Formula	Space group	Method	Remark	Result
Bi2Ti4Sb5As	Amm2, orthorhombic	BEEF-vdW	-	electronic DOS in a window of about ±0.4 eV centered on the Fermi energy 0.505 states/eV per atom; E_mix (ref. Ti2BiSb3 and Ti2BiAs3, both Fmm2) 8.623 meV/atom
SbP3	P1, triclinic	mTASK	-	electronic DOS in a window of about ±0.4 eV centered on the Fermi energy 0.136 states/eV per atom
zirconium platinum silicide (ZrPt6Si4)	P-6m2, hexagonal	DFT-r2SCAN	doubtful: the average over energy may be far from the value at the Fermi level itself, and can even change the other way	electronic DOS in a window of about ±0.4 eV centered on the Fermi energy 0.319 states/eV per atom
Ga2Ti6BC	C2/m, monoclinic	DFT-PBEsol	-	electronic DOS in a window of about ±0.4 eV centered on the Fermi energy 0.717 states/eV per atom; isotropic shear modulus μ (Hill approximation) 100.0 GPa; polycrystalline Young's modulus (Hill) 244.7 GPa; maximum zone-centre vibrational frequency of the computational cell 634.9 cm-1; E_mix (ref. Ti3GaC and Ti3GaB, both Cmcm) 3.295 meV/atom; Hill-averaged Poisson ratio 0.223
intermetallic Ba3Zn	P4/mmm, tetragonal	DFT-r2SCAN	-	electronic DOS in a window of about ±0.4 eV centered on the Fermi energy 1.162 states/eV per atom; maximum zone-centre vibrational frequency of the computational cell 98.36 cm-1
intermetallic Sm6Zn2CuAl3	Cmmm, orthorhombic	DFT-PBEsol	-	electronic DOS in a window of about ±0.4 eV centered on the Fermi energy 3.749 states/eV per atom; spin polarisation in the vicinity of the Fermi level 83.52 %; largest on-site spin moment 5.621 Bohr magnetons; E_mix (ref. Sm2ZnAl and Sm2CuAl, both P4/mmm) 3.764 meV/atom
AuIn4Sb2As3	Imm2, orthorhombic	BEEF-vdW	-	electronic DOS in a window of about ±0.4 eV centered on the Fermi energy 0.441 states/eV per atom; E_mix (ref. In4AuSb5 and In4AuAs5, both Imm2) 1.932 meV/atom
intermetallic RhCd2Zn3	P4/mmm, tetragonal	DFT-r2SCAN	-	electronic DOS in a window of about ±0.4 eV centered on the Fermi energy 0.310 states/eV per atom; maximum zone-centre vibrational frequency of the computational cell 216.9 cm-1